Simulation summary

Calculations on the (110) Heusler ZrNi2In surface [Fm-3m, no. 225] (4.4 Å film) with MS-PBEl (remark: doubtful: it includes the strain energy of another functional's geometry) yield a γ_surf of 1.56 J m⁻².
With MS2, we obtain for the (0001) Mg2Ga surface [P6_3/mmc, no. 194] (7.2 Å film) a γ_surf of 0.64 J m⁻².